Q: What does r²SCAN with HSE06 band edges give for interstitial Zn in beta-gallia [C2/m] (each chemical potential set to the energy per atom of the pure element) (remark: a lower state may be missing; not checked against measurements)?
A: The midgap formation energy is 0.38 eV and the defect charge state q (E_F at midgap) is 2 e.

Q: What does DFT-PBEsol give for Mg-Ta co-doped wurtzite AlN with 16.7% Mg and 8.33% Ta on the cation sites ((0001) film, -2% biaxial strain, one Al36Mg8Ta4N48 SQS) (remark: the same calculation in r2SCAN+rVV10 missed its lab check)?
A: The kt² is 6.3 %.

Q: What does LAK + Boltzmann transport with a constant mean free path give for CaHgPb [P63/mmc] (cell and coordinates from the r²SCAN meta-GGA) (remark: the same calculation in r2SCAN missed its lab check)?
A: The apparent carrier density 1/(e·abs(⟨R_H⟩)) at 295 K is 1.40 ×10²² cm⁻³ and the Hall mobility per nm of mean free path at 295 K is 1.99 cm² V⁻¹ s⁻¹.

Q: What does r²SCAN+rVV10 give for a top Y atom (originally bonded to 8 F) carrying 3 CH3 (the surface has 3 F fewer) on YF3(010) (1.66 nm² cell)?
A: The Bader charge on Y is 2.27 e, the total ligand charge by Bader partitioning is -1.98 e, the Δz of the Y atom (positive outward) is 0.09 angstrom, the shortest bond distance from the Y atom to the surface is 2.20 angstrom and the number of surface atoms still bonded to the Y atom is 5.